{"compound": "otherwise Cl-covered Si(001)-2×1", "system": "reaction SiF4(g) → SiF3* + F* (dissociative adsorption) at the two atoms of one dimer (bare Si and bare Si), 2.36 nm² cell", "method": "r2SCAN+rVV10", "remark": "this method missed its lab check on barriers", "activation barrier (from the adsorbed state) [eV]": 0.40, "transition-state energy (relative to the separated reactants) [eV]": 0.08, "reverse barrier [eV]": 1.89, "overall barrier (largest rise from any state to a later one) [eV]": 0.40}
{"compound": "clean GaN(10-10)", "system": "etch step *NH + HBr(g) → Br (on 1 Ga) + *NH-H (HBr splitting its H-Br bond; once the site has reacted with 1 HBr), computational cell spanning 0.99 nm² in the surface plane", "method": "HSE06-D3(BJ)//r2SCAN+rVV10", "remark": "not checked against measurements", "activation barrier (from the adsorbed state) [eV]": 0.46, "transition-state energy (relative to the separated reactants) [eV]": -0.13, "reverse barrier [eV]": 1.73}